First-principles data

crystal  symmetry  functional  result
Y<sub>5</sub>Co<sub>2</sub>B<sub>6</sub>  #166  DFT-r2SCAN  abs. cross section per particle volume (small sphere in water, 400–700 nm) 10 μm²/μm³; abs. cross section per particle volume (small sphere in water, 700–1350 nm) 3.9 μm²/μm³
Ba<sub>2</sub>SrIr  #63  r2SCAN+rVV10  plasma energy 2.43 eV; v<sub>F</sub>,rms 3.76 ×10⁵ m/s; interconnect figure of merit ρλ 32.5 ×10⁻¹⁶ Ω m²; minimum plasma frequency 1.74 eV; largest principal plasma frequency 3.14 eV; ρλ along the most favorable axis 19.7 ×10⁻¹⁶ Ω m²
Li2CrVS4  C2/m  DFT-HSE06  calculated minimum direct band gap 1.67 eV
Ba<sub>2</sub>Eu<sub>3</sub>Si<sub>7</sub>  #189  DFT-r2SCAN  E<sub>form</sub> -0.59 eV atom⁻¹